Q: What does r2SCAN meta-GGA give for layered perovskite La2Ag2Ti3O10?
A: The ab-plane effective electron mass is 0.44 mₑ.

Q: What does r2SCAN meta-GGA give for Rb3InH6 (Cmc21, No. 36)?
A: The conduction-band effective mass along a is 0.59 mₑ, the electron effective mass m_e* along the b direction is 0.68 mₑ and the electron effective mass m_e* along the c direction is 1.1 mₑ.

Q: What does r2SCAN+rVV10 give for Hg3HfTe2F6 (P-3m1, No. 164)?
A: The ab-plane effective electron mass is 0.53 mₑ and the electron effective mass m_e* along the c direction is 0.87 mₑ.

Task: estimate the r2SCAN+rVV10 result for MgZnSe2 (Pnma, No. 62).
Answer: electron effective mass m_e* along the b direction 0.21 mₑ, conduction-band effective mass along a 0.22 mₑ and electron effective mass m_e* along the c direction 0.24 mₑ

Q: What does r2SCAN meta-GGA give for YZrO3 (C2, No. 5)?
A: The electron mass 13° off the ab-plane normal is 2.0 mₑ, the m_e* at 13° from a is 2.9 mₑ and the electron effective mass m_e* along the b direction is 4.1 mₑ.

Q: What does r2SCAN+rVV10 give for C12H18BrNO3 (P21, No. 4)?
A: The electron effective mass m_e* along the b direction is 1.9 mₑ.

Task: estimate the r2SCAN+U result for BaMo(PO4)2 (C2/m, No. 12).
Answer: conduction-band effective mass along a 4.2 mₑ and electron effective mass m_e* along the b direction 10 mₑ

Task: estimate the r2SCAN meta-GGA result for bismuth orthoborate (BiBO3) (Pna21, No. 33).
Answer: electron effective mass m_e* along the c direction 0.66 mₑ, conduction-band effective mass along a 1.4 mₑ and electron effective mass m_e* along the b direction 2.1 mₑ